First-principles data

Task: estimate the r²SCAN+rVV10 result for IrTcTi₂ [Fm3̄m, cubic].
Answer: magnetic moment 0.0 Bohr magnetons per atom

Task: estimate the r²SCAN+rVV10 result for ScIn15Sb16 [Cm].
Answer: magnetic moment 0.0 Bohr magnetons per atom

Task: estimate the r²SCANh result for Cd12Zn3GeS16 [I-43m].
Answer: magnetic moment 0.0 Bohr magnetons per atom

Task: estimate the r2SCAN result for InOF (indium oxide fluoride) [Fddd, orthorhombic].
Answer: magnetic moment 0.0 Bohr magnetons per atom